First-principles data

r2SCAN+D3(BJ)-ATM gives Ba3B2Hf3O12 [P-62m] a formation enthalpy of -3.45 eV/atom.
HSE06+D3(BJ) gives Hf3S4Te2 [P3m1] a near-Fermi-level density of states (DOS, window half-width ≈ 0.2 eV) of 0.146 states/eV per atom, a Voigt–Reuss–Hill shear modulus of 29.35 GPa, an E_Hill of 70.98 GPa, an elastic stiffness constant C11 of 121.9 GPa, an elastic stiffness constant C12 of 20.44 GPa and an elastic stiffness constant C13 of 12.88 GPa.
GFN1-xTB (tight binding) gives ordered InAs0.8Sb0.2 [I-4m2] (remark: without LO-TO splitting) a maximum zone-center phonon frequency (no LO-TO splitting) of 233 cm⁻¹.
LDA gives AlGaSe5 [I-4] a compression modulus of 30 GPa.
HSE06 gives Sc3Zn2Ga [P-3m1] (+0.8% biaxial strain in the (0001) plane) a near-Fermi-level density of states (DOS, window half-width ≈ 0.2 eV) of 0.506 states/eV per atom, an elastic strain energy of 1.678 meV atom⁻¹ and a half-trace of the in-plane stress tensor (compression negative) of 1.616 GPa.
r²SCAN gives ZrMoSe4 [Pmmn] (fixed ZrMoS4 cell) a near-Fermi-level density of states (DOS, window half-width ≈ 0.4 eV) of 0.503 states/eV per atom.
r2SCAN+rVV10 predicts that LaCoAl5 [P4/mmm] (at 4.5 GPa) has a near-Fermi-level density of states (DOS, window half-width ≈ 0.2 eV) of 0.248 states/eV per atom.
r2SCAN+D3(BJ) predicts that Sn3TeS3Se2 [Cm] has a lowest optical phonon frequency at Γ (imaginary shown as negative) of 52.53 cm⁻¹.
LDA gives HfSn2O6 [P-31m] (remark: without LO-TO splitting) a maximum zone-center phonon frequency (no LO-TO splitting) of 735 cm⁻¹.
PBEsol predicts that ordered Hf0.25Zr0.75TaN [I4mm] has a speed of sound (longitudinal, polycrystalline) of 5.546 km s⁻¹, a polycrystalline shear wave velocity of 2.943 km s⁻¹ and an elastic-constant Debye temperature T_D of 405.5 K.
r²SCAN predicts that BaCo2F6 [P-31m] (+2.4% [11-20] uniaxial strain) has an atomic volume of 15.7 Å³/atom.
LDA (VWN) gives MoNi2Si2 [P4/mbm] a near-Fermi-level density of states (DOS, window half-width ≈ 0.2 eV) of 0.159 states/eV per atom.